Computed values

When an isolated pair of neutral Lu and Re atoms (lowest electronic state found, the interaction energy over the bare nuclei's repulsion) is calculated with scalar-relativistic r²SCAN (remark: not checked against measurements; lacks spin-orbit coupling, which matters here), the screening function (1.8 Å apart) is 4.65e-05, the screening function (2 Å apart) is -2.62e-05 and the screening function (2.2 Å apart) is -6.08e-05.